Simulation summary

Compound, Case, Theory, Result
H-passivated Si(001)-(2×1) with −3.0% biaxial in-plane strain, "reaction SiH4(g) + H* → SiH3* + H2(g) (exchange with a surface group; the molecule's Si atom gives one of its own H atoms to the leaving group, and takes the surface's) at a surface Si atom, lateral cell area of 2.22 nm²", r²SCAN+rVV10, "zero-point energy correction to the activation energy from the adsorbed state -0.12 eV; change in the transition-state energy on including ZPE, versus separated reactants -0.09 eV; zero-point correction to E_ads before reaction 0.03 eV; ZPE contribution to the overall reaction energy, with reactants and products both at infinite separation -0.10 eV"
"hydroxylated α-cristobalite SiO2(101) (4.9 OH/nm², single silanols)", "etch step (*O)2SiF2 + COF2(g) → (*O)SiF3 + *OCOF (COF2 breaking the Si-O back bond; once the site has reacted with 1 HF), 1.63 nm² slab model", r²SCAN+rVV10, "ZPE correction to the activation energy from the adsorbed state -0.03 eV; transition-state ZPVE relative to that of the separated reactants 0.01 eV; ΔZPE for reactant adsorption 0.03 eV; zero-point energy difference, product minus isolated reactants 0.05 eV"